PBEsol run on W₂NbZrN₄ (Pmm2) finished: density of states within about 0.2 eV of the Fermi level = 0.281 states/eV per atom, shear modulus (Hill average) = 189.9 GPa, Young's modulus (Hill average) = 482.1 GPa, Poisson's ratio (Hill average) = 0.269, longitudinal speed of sound in a polycrystal = 7.059 km/s, transverse speed of sound in a polycrystal = 3.966 km/s
PBEsol run on AgTiZr (I4mm), uniaxial [100] strain of +2%, laterally clamped finished: density of states within about 0.2 eV of the Fermi level = 0.704 states/eV per atom, mean Fermi velocity = 3.222 10⁵ m/s, energy relative to the unstrained cell = 3.777 meV/atom, uniaxial stress, positive in tension = 3.314 GPa
PBEsol run on SnSi4C3Ge2 (Cm) finished: density of states within about 0.2 eV of the Fermi level = 0.111 states/eV per atom
r2SCAN run on Y2ZrScP2 (Immm), -1.6% biaxial strain in the (001) plane finished: density of states within about 0.2 eV of the Fermi level = 1.013 states/eV per atom, energy relative to the unstrained cell = 6.209 meV/atom, mean in-plane stress, positive in tension = -3.104 GPa
MS-PBEl run on Sn₂GePb₅ (Cmm2), biaxial ε∥ = +1%, (001) plane finished: density of states within about 0.2 eV of the Fermi level = 0.224 states/eV per atom
PBEsol run on GaNi₂Co (P4/mmm) finished: density of states within about 0.2 eV of the Fermi level = 1.075 states/eV per atom, mean Fermi velocity = 2.078 10⁵ m/s, spin polarisation near the Fermi level = -68.85 %, largest spin moment on one atom = 1.231 μB
HISS run on Cr₇Ge (Pm3̄) finished: density of states within about 0.2 eV of the Fermi level = 0.460 states/eV per atom
OFR2 run on Au2Sb (Fm-3m) finished: density of states within about 0.2 eV of the Fermi level = 0.345 states/eV per atom, mean Fermi velocity = 8.609 10⁵ m/s
r2SCAN run on MnRuPtAl (F-43m) finished: density of states within about 0.2 eV of the Fermi level = 0.546 states/eV per atom, mean Fermi velocity = 2.831 10⁵ m/s, spin polarisation near the Fermi level = 81.80 %, shear modulus (Hill average) = 105.0 GPa, Young's modulus (Hill average) = 269.2 GPa, elastic constant C11 = 304.8 GPa
AM05 run on rocksalt ZrN, +2.25% shear deformation between [001] and [110] finished: density of states within about 0.2 eV of the Fermi level = 0.318 states/eV per atom, mean Fermi velocity = 10.45 10⁵ m/s, energy relative to the unstrained cell = 1.878 meV/atom, shear stress = 2.459 GPa
PBEsol+SOC run on CrMn2Ni (Fm-3m) (remark: doubtful) finished: density of states within about 0.2 eV of the Fermi level = 1.083 states/eV per atom, largest spin moment on one atom = 3.397 μB, largest orbital moment on one atom, in size = 0.050 μB
LDA run on PdSn (Cmcm) finished: density of states within about 0.2 eV of the Fermi level = 0.373 states/eV per atom, mean Fermi velocity = 7.678 10⁵ m/s